Relaxed structures from a DFT study of MgZnO2 (Pmc21) with Ga on 12.5% of the Mg sites (2.6×10²¹ cm⁻³); ordered alloy, periodic array of neutral dopants, at the undoped r2SCAN lattice

They can include metastable forms, forms that only their symmetry keeps from distorting, and reference structures, such as a clean host or a free molecule. Many lattices were held, and may come from another functional.

A doped cell (1 Ga, 7 Mg, 16 O and 8 Zn atoms), relaxed in r2SCAN on the undoped crystal's lattice:
32
Lattice="0 -5.614 5.1527 0 5.614 5.1527 -6.5291 0 -5.1527" pbc="T T T"
O -4.901 -1.859 -1.993
Zn -4.912 -1.846 -0.007
Mg -3.265 0.94 -0.004
Zn -4.869 3.739 -0.011
O -4.963 -3.795 0.564
O -3.273 -0.924 0.606
O -1.566 1.819 0.564
O -4.89 1.863 0.59
Zn -4.905 -3.752 2.612
Zn -1.659 -3.732 2.571
Mg -3.264 -0.958 2.575
Mg 0 -0.95 2.588
Zn -4.87 1.882 2.571
Zn -1.624 1.862 2.612
Mg -3.265 4.656 2.575
O -3.267 -4.702 3.181
O -4.897 -1.864 3.157
O -1.628 -1.859 3.16
O -3.262 0.912 3.181
O 0 0.91 3.194
O -1.632 3.749 3.157
Ga 0 -4.669 5.141
Zn -1.617 -1.846 5.145
Mg -3.264 0.94 5.149
Zn -1.66 3.739 5.141
Mg 0 0.965 5.157
O -1.639 1.863 5.743
O 0 4.766 5.741
O -3.256 -0.924 5.759
O 0 -0.9 5.774
Mg 0 -0.972 7.733
O 0 0.911 8.403
